Simulation summary

Pd₆Si₅ [#11]; r2SCAN meta-GGA; elastic constant C11 256 GPa; elastic constant C12 142 GPa; elastic constant C13 105 GPa; elastic constant C22 159 GPa; elastic constant C23 137 GPa; elastic constant C33 304 GPa
Cu₂Cr₃NbS₈ [#17]; r2SCAN meta-GGA; elastic constant C11 152 GPa; elastic constant C12 73.4 GPa; elastic constant C13 64.7 GPa; elastic constant C22 141 GPa; elastic constant C23 64.0 GPa; elastic constant C33 139 GPa
CaCoF₄ [#140]; r2SCAN+U (remark: elastically unstable); elastic constant C11 134 GPa; elastic constant C12 28.3 GPa; elastic constant C13 41.7 GPa; elastic constant C33 179 GPa; elastic constant C44 -15.1 GPa; elastic constant C66 35.3 GPa
Ta4MoSe10 [Cm]; r2SCAN+rVV10; elastic constant C44 32.2 GPa; elastic constant C55 49.7 GPa; elastic constant C66 41.5 GPa; elastic constant C15 -31.9 GPa; elastic constant C25 -18.4 GPa; elastic constant C35 -30.4 GPa
AgSn₂TeSe₃ [#166]; r2SCAN+rVV10; elastic constant C11 80.5 GPa; elastic constant C12 54.5 GPa; elastic constant C13 39.2 GPa; elastic constant C33 56.2 GPa; elastic constant C44 8.6 GPa; elastic constant C14 8.2 GPa
Ba₄TiP₄ [#218]; r2SCAN+rVV10; elastic constant C11 81.0 GPa; elastic constant C12 27.5 GPa; elastic constant C44 16.3 GPa
FeTa₂S₆ [#8]; r2SCAN+rVV10; elastic constant C46 2.4 GPa
In₅SnSb₃Te [#1]; r2SCAN+rVV10; elastic constant C24 -6.3 GPa; elastic constant C25 0.1 GPa; elastic constant C26 0.1 GPa; elastic constant C34 6.6 GPa; elastic constant C35 0.1 GPa; elastic constant C36 0.1 GPa
Sr3Au4In2 [C2/m]; r2SCAN meta-GGA; elastic constant C44 20.8 GPa; elastic constant C55 22.3 GPa; elastic constant C66 19.9 GPa; elastic constant C15 -4.1 GPa; elastic constant C25 -9.9 GPa; elastic constant C35 -6.9 GPa
Ba₃Mg₄Ge₄ [#71]; r2SCAN meta-GGA; elastic constant C44 32.8 GPa; elastic constant C55 35.7 GPa; elastic constant C66 32.0 GPa
C₆H₄AgNO₂ [#14]; r2SCAN+rVV10; elastic constant C11 22.1 GPa; elastic constant C12 14.2 GPa; elastic constant C13 22.9 GPa; elastic constant C22 216 GPa; elastic constant C23 13.6 GPa; elastic constant C33 26.3 GPa
C₁₂H₁₆B₂CaO₆ [#2]; r2SCAN+rVV10; elastic constant C11 21.7 GPa; elastic constant C12 17.1 GPa; elastic constant C13 9.1 GPa; elastic constant C22 34.5 GPa; elastic constant C23 10.7 GPa; elastic constant C33 37.8 GPa
LaAuZnAl₂ [#119]; r2SCAN meta-GGA; elastic constant C11 151 GPa; elastic constant C12 38.5 GPa; elastic constant C13 69.1 GPa; elastic constant C33 140 GPa; elastic constant C44 40.6 GPa; elastic constant C66 36.6 GPa
Ba₂VF₆ [#14]; r2SCAN+U; elastic constant C46 2.5 GPa
SrAu₄Ge₂ [#12]; r2SCAN meta-GGA; elastic constant C44 10.9 GPa; elastic constant C55 46.7 GPa; elastic constant C66 47.1 GPa; elastic constant C15 -1.1 GPa; elastic constant C25 1.0 GPa; elastic constant C35 -4.2 GPa
KCd₁₃ [#226]; r2SCAN meta-GGA; elastic constant C11 98.9 GPa; elastic constant C12 25.2 GPa; elastic constant C44 26.5 GPa